First-principles data

* Ni₃Ru₃ZrSc (P4̄m2): LDA DOS within ~0.4 eV of EF 1.040 states/eV per atom
* HfTi3N4 (C2/m), O substituting for N (next to 2 Hf and 4 Ti), 25% O: PBE DOS within ~0.4 eV of EF 0.395 states/eV per atom
* Nb₂HfCN₂ (P3̄m1), Nb-site Zr, Zr doping level: 25%: r2SCAN DOS within ~0.4 eV of EF 0.309 states/eV per atom
* Ni₂CoRuSi₈ (Cmmm): r2SCAN DOS within ~0.4 eV of EF 0.249 states/eV per atom
* ZrHf₂Se₃Te₃ (P3m1), Hf-site Ta (site 2 of 2), sublattice concentration 1/8: r2SCAN DOS within ~0.4 eV of EF 0.231 states/eV per atom
* CoNiSi4 (P4/mmm), Cu substituting for Ni, 1 in 4: PBEsol DOS within ~0.4 eV of EF 0.193 states/eV per atom
* NbHf₂TiO₈ (C2/m), O-site F (next to 2 Hf and 1 Nb), F doping level: 3.12%: r2SCAN (remark: doubtful) DOS within ~0.4 eV of EF 0.388 states/eV per atom
* V₂CrTa₂N₅ (P3m1), N-site C (site 4 of 5), C doping level: 20%: PBE+SOC DOS within ~0.4 eV of EF 0.425 states/eV per atom